Relaxed structures from a DFT study of the aqueous cleavage of the Si-O bond of Si(OH)F2-OSiH3 (a cluster model of SiO2) by H3PO4; 6 further explicit waters

They can include metastable forms and fragments. Learned potentials proposed many of the starting structures.

The reactants' complex (2 F, 19 H, 12 O, 1 P and 2 Si atoms, singlet), relaxed in B3LYP-D4 in a continuum of water:
36
pbc="F F F"
O -0.769 -1.173 -1.609
Si 0.513 -1.728 -2.395
F 0.195 -1.596 -3.956
F 0.711 -3.296 -2.158
O 1.896 -1.011 -2.043
Si 3.013 0.201 -2.237
O 2.002 -0.074 1.765
P 0.647 0.484 1.251
O 0.976 1.394 0.026
O 0.181 1.38 2.448
O -0.365 -0.577 0.894
O -0.84 1.774 -1.694
O -2.279 2.184 2.206
O 0.22 -3.266 1.162
O -2.986 -0.354 1.718
O -2.773 3.109 -0.359
O 2.748 -2.338 0.879
H -0.663 -0.947 -0.634
H 3.728 0.371 -0.957
H 3.96 -0.228 -3.292
H 2.337 1.448 -2.65
H -0.092 -2.333 1.175
H 0.219 1.556 -0.668
H -0.763 1.753 2.38
H -1.167 0.875 -1.874
H 2.331 -0.967 1.356
H -2.687 2.595 2.984
H -2.702 1.287 2.101
H -2.072 -0.52 1.387
H 0.041 -3.608 2.05
H -3.559 -0.462 0.944
H -1.586 2.256 -1.245
H -2.614 2.891 0.59
H -2.655 4.069 -0.424
H 1.884 -2.823 0.943
H 2.969 -2.326 -0.065

The products' complex (2 F, 19 H, 12 O, 1 P and 2 Si atoms, singlet), relaxed in B3LYP-D4 in a continuum of water:
36
pbc="F F F"
O -0.942 -1.138 1.656
Si -0.458 0.372 1.854
F -1.2 1.083 3.073
F 1.079 0.329 2.269
O 3.188 1.108 -0.222
Si 3.963 0.038 0.774
O 0.019 2.957 -1.187
P -0.355 1.444 -0.996
O -1.616 1.139 -1.739
O 0.836 0.549 -1.266
O -0.665 1.352 0.59
O 0.483 -1.935 -1.729
O 0.759 -3.063 0.573
O 2.181 3.629 0.086
O -3.143 -1.638 0.423
O -2.002 -1.588 -2.129
O -3.867 0.862 -0.179
H -1.83 -1.363 1.206
H 5.341 -0.172 0.263
H 3.246 -1.26 0.798
H 4.054 0.591 2.147
H 0.855 3.256 -0.686
H -1.942 -0.603 -2.09
H 2.308 0.851 -0.622
H 0.623 -2.423 -0.839
H 0.699 -0.948 -1.549
H 0.202 -2.449 1.102
H 1.664 -2.926 0.896
H 1.989 3.82 1.018
H 2.665 2.767 0.091
H -3.809 -2.176 0.877
H -3.556 -0.744 0.251
H -2.466 -1.819 -1.295
H -0.54 -1.911 -1.91
H -3.105 1.041 -0.782
H -4.659 0.969 -0.728

An intermediate (2 F, 19 H, 12 O, 1 P and 2 Si atoms, singlet), relaxed in B3LYP-D4 in a continuum of water:
36
pbc="F F F"
O 0.843 1.79 1.344
Si -0.074 0.477 1.824
F 0.675 -0.946 2.2
F 0.081 0.944 3.463
O -1.721 0.494 1.903
Si -2.867 0.842 3.034
O -0.284 -0.917 -2.182
P -1.062 -0.575 -0.936
O -0.092 -0.032 0.126
O -1.852 -1.808 -0.365
O -2.222 0.437 -1.21
O 1.476 -3.042 -1.368
O -0.135 -3.318 0.948
O 1.198 2.565 -1.185
O -1.391 2.703 -2.103
O 1.89 0.41 -2.42
O 3.324 -1.11 -0.946
H 1.122 2.373 2.065
H -4.184 0.664 2.379
H -2.743 2.243 3.506
H -2.771 -0.078 4.193
H 1.784 3.336 -1.22
H 1.1 2.321 -0.223
H -1.274 -2.467 0.129
H 0.863 -2.41 -1.8
H 1.006 -0.115 -2.395
H -0.407 -4.089 1.471
H 0.209 -2.661 1.584
H 1.003 -3.286 -0.545
H -0.442 2.737 -1.826
H -1.377 2.737 -3.073
H -1.917 1.335 -1.597
H 1.69 1.295 -1.948
H 2.529 -0.131 -1.816
H 2.713 -1.895 -0.991
H 3.311 -0.824 -0.019

An intermediate (2 F, 19 H, 12 O, 1 P and 2 Si atoms, singlet), relaxed in B3LYP-D4 in a continuum of water:
36
pbc="F F F"
O -0.107 -2.424 -1.168
Si -0.056 -0.978 -1.942
F -1.45 -0.204 -2.301
F -0.062 -1.724 -3.458
O 1.347 -0.162 -2.221
Si 2.483 -0.053 -3.406
O 2.005 0.909 0.618
P 0.518 1.125 0.307
O 0.442 2.356 -0.636
O -0.18 1.477 1.668
O -0.172 -0.106 -0.267
O -0.466 -0.876 3.307
O -2.701 1.929 1.348
O 0.549 -2.623 1.496
O -2.76 -0.7 0.782
O -1.934 3.211 -0.97
O 2.832 -1.428 0.72
H 0.024 -2.431 -0.193
H 3.097 -1.376 -3.675
H 1.895 0.479 -4.66
H 3.526 0.88 -2.921
H 0.161 -2.029 2.191
H -0.506 2.738 -0.805
H -1.171 1.722 1.607
H 0.085 -0.817 4.103
H 2.369 -0.095 0.643
H -3.241 2.252 2.085
H -2.94 0.974 1.201
H -2.668 -1.225 1.592
H 0.563 -3.514 1.878
H -1.844 -0.598 0.449
H -0.347 -0.017 2.855
H -2.368 2.857 -0.158
H -2.009 4.176 -0.908
H 2.04 -1.958 1.011
H 3.046 -1.747 -0.171

An intermediate (2 F, 19 H, 12 O, 1 P and 2 Si atoms, singlet), relaxed in B3LYP-D4 in a continuum of water:
36
pbc="F F F"
O -0.119 -1.272 1.817
Si 0.475 0.221 1.518
F 1.764 0.037 2.544
F -0.062 1.511 2.377
O -1.039 0.612 0.385
Si -2.495 1.397 0.716
O 1.997 1.749 -1.891
P 1.462 0.366 -1.379
O 0.009 0.151 -1.796
O 2.432 -0.702 -1.791
O 1.457 0.497 0.209
O 1.649 -3.064 -1.269
O 1.586 -3.346 1.271
O 0.604 4.147 1.395
O -2.098 -2.482 0.526
O -0.792 -2.429 -1.9
O 0.461 3.73 -1.289
H -0.927 -1.609 1.338
H -3.002 0.865 1.996
H -3.398 1.065 -0.406
H -2.278 2.857 0.795
H 1.391 2.542 -1.662
H -1.164 -2.712 -2.749
H -0.766 0.426 -0.616
H 0.675 -2.968 -1.54
H 1.661 -3.188 -0.243
H 2.447 -3.2 1.694
H 1.006 -2.608 1.584
H 0.321 3.347 1.871
H 0.002 4.843 1.701
H -2.981 -2.085 0.472
H -1.758 -2.496 -0.399
H -0.573 -1.464 -1.991
H 2.044 -2.129 -1.473
H -0.457 3.509 -1.508
H 0.469 3.881 -0.308

An intermediate (2 F, 19 H, 12 O, 1 P and 2 Si atoms, singlet), relaxed in B3LYP-D4 in a continuum of water:
36
pbc="F F F"
O 0.412 1.726 0.543
Si -1.057 0.861 -0.245
F -1.662 0.761 1.356
F -1.816 2.365 -0.432
O -0.239 1.044 -1.78
Si -0.391 2.22 -2.922
O 1.641 -2.368 0.103
P 0.423 -1.84 -0.733
O -0.243 -0.696 0.05
O -0.488 -2.992 -1.018
O 1.013 -1.192 -2.05
O 1.261 0.685 2.879
O -2.533 -1.655 2.311
O 3.1 -0.526 1.238
O 2.74 1.445 -0.647
O -2.855 -2.311 -0.191
O -2.442 0.013 -0.917
H 0.638 1.394 1.453
H -1.785 2.339 -3.416
H 0.06 3.541 -2.419
H 0.483 1.822 -4.055
H 2.238 -1.666 0.521
H 1.552 1.301 3.571
H -1.981 -2.722 -0.508
H 0.64 0.081 3.318
H 2.533 -0.126 1.942
H -2.163 -0.774 2.083
H -1.813 -2.127 2.759
H 3.917 -0.816 1.671
H 3.044 0.726 -0.045
H 2.622 1.012 -1.506
H 1.27 1.664 0.014
H -2.766 -2.21 0.815
H -2.764 -1.294 -0.533
H -3.216 0.574 -1.07
H 0.629 -0.261 -2.139

An intermediate (2 F, 19 H, 12 O, 1 P and 2 Si atoms, singlet), relaxed in B3LYP-D4 in a continuum of water:
36
pbc="F F F"
O 1.221 0.347 -1.731
Si -0.053 -0.776 -1.338
F 0.442 -1.823 -2.57
F -1.177 -1.909 -0.805
O -1.256 0.058 -2.25
Si -1.077 1.37 -3.225
O -2.322 1.762 0.41
P -0.985 1.243 0.987
O -1.306 0.712 2.415
O -0.329 0.155 0.174
O -0.054 2.478 1.103
O 2.176 2.009 0.023
O -3.635 0.136 -1.001
O 0.583 -0.731 3.368
O 1.219 -1.761 -0.193
O -0.02 -2.995 2.059
O 2.616 -0.352 1.47
H 1.815 0.027 -2.423
H -0.651 2.579 -2.478
H -2.414 1.64 -3.815
H -0.12 1.121 -4.332
H -3.883 -0.681 -0.541
H -0.56 0.163 2.859
H 2.691 2.737 -0.355
H 1.879 1.414 -0.738
H 0.664 -0.812 4.331
H -2.837 -0.09 -1.549
H -2.928 1.08 -0.095
H 0.885 2.369 0.666
H 0.373 -1.64 3.015
H 1.81 -1.194 0.418
H 1.805 -2.346 -0.702
H 0.479 -3.792 2.293
H 0.347 -2.708 1.196
H 2.602 0.561 1.114
H 2.004 -0.351 2.238

An intermediate (2 F, 19 H, 12 O, 1 P and 2 Si atoms, singlet), relaxed in B3LYP-D4 in a continuum of water:
36
pbc="F F F"
O 0.543 1.562 0.768
Si -0.92 0.918 -0.124
F -1.609 0.606 1.397
F -1.654 2.436 -0.128
O -0.141 1.256 -1.632
Si -0.237 2.576 -2.617
O 1.53 -2.462 -0.173
P 0.396 -1.768 -1.008
O -0.287 -0.723 -0.099
O -0.524 -2.813 -1.536
O 1.12 -0.945 -2.153
O 1.278 0.255 2.97
O -2.434 -1.943 2.075
O 3.071 -0.86 1.205
O 2.857 1.372 -0.383
O -3.018 -2.163 -0.603
O -2.436 0.266 -0.965
H 0.736 1.123 1.645
H -1.625 2.81 -3.085
H 0.268 3.798 -1.945
H 0.624 2.283 -3.789
H 2.148 -1.851 0.343
H 1.591 0.786 3.72
H -2.186 -2.549 -0.974
H 0.617 -0.353 3.341
H 2.523 -0.522 1.953
H -2.134 -1.02 1.943
H -2.905 -2.229 0.376
H 3.865 -1.254 1.597
H 3.119 0.556 0.105
H 2.763 1.091 -1.306
H 1.421 1.544 0.25
H -3.171 -1.882 2.701
H -2.725 -0.729 -0.813
H -3.22 0.836 -0.911
H 0.756 -0.008 -2.146
